crystal  symmetry  method  remark  energy relative to the composition-weighted average of Li₃Sb and Na₃Sb in their Fm3̄m forms [meV/atom]
Na₂LiSb  Fm3̄m  PBEsol  doubtful: the cell and its end members may not have kept one structure  107.2